Computed values

According to r²SCAN, a (100)-oriented surface of Ba4Hf3O10 (I4/mmm, no. 139) (terminated by Ba4Hf3O10 over Ba4Hf3O10) has a calculated surface gap of 2.92 eV. At the PBE0 level, Hf(Si)-Mg(Si) in α-quartz SiO2 shows an ε(−/2−) − Ev of 4.02 eV. At the HSE06 level, Gd(Zn) in ZnRh2O4 (Fd-3m, no. 227) (remark: further charges may be stable; 4f levels left out) shows an ε(+/0) − Ev of 2.76 eV and a donor ionization energy (+/0) of 0.15 eV. According to r²SCAN, the (001) surface of BaMn2Sn2 (I4/mmm) (ending in half a plane of Ba over Sn) has a γ_surf of 0.80 J/m2. According to r2SCAN+rVV10 with HSE06 band edges, Mg(Cu) in Cu2MoS4 (P-42m, no. 111) (at the chemical potential limit most favorable to the defect) (remark: further charges may be stable) has a formation energy with the Fermi level at midgap of 2.10 eV. At the HSE06 level, Zr(i) in ordered Hf0.875Zr0.125O2 (P-1, no. 2) (remark: further charges may be stable) shows an ε(4+/3+) − Ev of 3.00 eV, an Ec − ε(4+/3+) of 2.59 eV, an ε(3+/2+) − Ev of 3.67 eV, an Ec − ε(3+/2+) of 1.91 eV, an ε(2+/+) − Ev of 4.17 eV and an Ec − ε(2+/+) of 1.42 eV. At the r²SCAN level, a (011)-oriented surface of ErCoC2 (Amm2, no. 38) (terminated by a half-occupied layer of Er over C and, on the other side, terminated by a half-occupied layer of Er over Co) shows a mean E_surf of 2.67 J/m2 and a mean direction-averaged surface stress (tensile positive) of -0.8 N/m. According to r2SCAN+rVV10, a (011)-oriented surface of Ba3SnO (Imma, no. 74) (terminated by a half-occupied layer of O over Ba) has a workfunction of 2.55 eV.